{"formula": "WO2 (tungsten(IV) oxide)", "sg": "P4_2/mnm, no. 136", "case": "same cell size and shape as CrO2", "xc": "PBEsol", "mean distance to the nearest neighbour [Å]": 1.838, "mean distance from the W site to its 6 nearest neighbours [Å]": 1.895}
{"formula": "AlGa3P4", "sg": "P3m1, no. 156", "case": "uniaxial ε_[0001] = +2%, ε⊥ = 0", "xc": "PBEsol", "mean distance to the nearest neighbour [Å]": 2.366, "shortest distance from P to its first shell of neighbours [Å]": 2.364, "longest distance from P to its first shell of neighbours [Å]": 2.408}
{"formula": "Bi2As2SeTe2S3", "case": "nanosheet", "xc": "PBE", "mean distance to the nearest neighbour [Å]": 2.669, "height between the outermost atoms [Å]": 7.281, "lattice constant a [Å]": 4.002, "lattice constant b [Å]": 6.969, "mean distance from the As site to its first shell of neighbours [Å]": 2.700}
{"formula": "TaZnYSrO6", "sg": "F-43m, no. 216", "case": "same cell size and shape as SrLaZnTaO6", "xc": "PBE", "mean distance to the nearest neighbour [Å]": 2.163, "mean distance from the Y site to its 12 nearest neighbours [Å]": 2.855}
{"formula": "V3Bi3N8", "sg": "Pm, no. 6", "case": "uniaxial ε_[100] = +2.4%, ε⊥ = 0", "xc": "PBE", "mean distance to the nearest neighbour [Å]": 1.921, "shortest distance from Bi to its first shell of neighbours [Å]": 2.199, "longest distance from Bi to its first shell of neighbours [Å]": 2.346}
{"formula": "InBiSeTe2", "case": "nanosheet", "xc": "PBEsol", "mean distance to the nearest neighbour [Å]": 2.936, "height between the outermost atoms [Å]": 6.884, "lattice constant a [Å]": 4.192, "mean distance from the Bi site to its 6 nearest neighbours [Å]": 3.034}
{"formula": "Zn3Cr2Li3", "sg": "P4mm, no. 99", "case": "+1.5% biaxial strain parallel to (001), zero out-of-plane strain", "xc": "PBE", "mean distance to the nearest neighbour [Å]": 2.746, "shortest distance from Zn to its first shell of neighbours [Å]": 2.696, "longest distance from Zn to its first shell of neighbours [Å]": 2.871}
{"formula": "CdMnTe2", "sg": "Pmmm", "case": "+3.6% shear strain between [010] and [100]", "xc": "PBEsol", "mean distance to the nearest neighbour [Å]": 2.862, "shortest distance from Te to its first shell of neighbours [Å]": 2.862, "longest distance from Te to its first shell of neighbours [Å]": 2.967}